DFT results

the loss of one H atom from adsorbed CH3OH to the Mo(110) surface, leaving CH3O* and H*, at a N(CH3)2 precoverage of 4.5 per nm² (in-plane cell area 1.12 nm²) was studied in RPBE//rev-vdW-DF2 (remark: the layer rearranges into a higher form than its reference, and a lower one may exist; any barrier to entering the layer is left out), where its TS energy vs. gas-phase reactant equals 1.05 eV.

The point defect Ta_Al in corundum (aluminium oxide) (charge -3, spin 1/2, about C1 symmetry, nucleus: Ta with 6 O at 2.10 to 2.24 Å, part of the defect and with the most spin) was studied in HSE06 hybrid DFT (remark: this charge is never the stable one), where its atomic spin population (Voronoi partitioning) equals 0.651 electrons, its integrated s spin density inside the atomic PAW sphere equals 0.115 electrons, its integrated p spin density inside the atomic PAW sphere equals 0.001 electrons, its atomic d spin population ρ_d (PAW sphere) equals 0.629 electrons and its f-electron spin density integrated over the atomic PAW sphere equals 0.002 electrons.